First-principles data

r2SCAN predicts that Ga$_{8}$GeO$_{4}$Si$_{3}$ (#5) has a unit-cell edge length a of 7.126 Å, a unit-cell parameter b of 10.52 Å, a lattice constant c of 7.128 Å, a D$_{calc}$ of 4.840 g cm⁻³, a mean NN distance of 2.148 Å and an angle β between the conventional lattice vectors a and c of 90.11 °. r2SCAN gives perovskite potassium nickel trifluoride a maximum spin magnetic moment on a single atom of 1.702 μ_B. In the lab, KNiF3 (Pm-3m) shows an ordered moment of 2.2 μB (cubic, for Ni, 4.2 K). optB86b-vdW predicts that C$_{10}$H$_{2}$CuF$_{12}$O$_{4}$ (#2) (at 4 GPa) has a maximum spin magnetic moment on a single atom of 0.564 μ_B. PBEsol predicts that CaLa$_{2}$MgO$_{5}$ (#71) has a calculated lowest direct band-gap energy E$_{dir}$ of 2.870 eV. r²SCAN+D3(BJ) gives YOBr (R-3m) an elastic constant C$_{13}$ of 13.45 GPa, an elastic constant C$_{33}$ of 41.45 GPa, an elastic constant C$_{44}$ of 8.53 GPa and a ν (Hill average) of 0.282. PBEsol predicts that GaIr$_{2}$LaSi (#107) has a formation energy from the elements of -0.9 eV per atom. HSE06 gives CaO$_{6}$SrVZr (#216) a net magnetic moment μ of 0.1 μB per atom. r²SCAN+rVV10 gives Ca$_{2}$CdO$_{2}$S$_{2}$Zn (#156) a Debye characteristic temperature from elastic data of 368.8 K.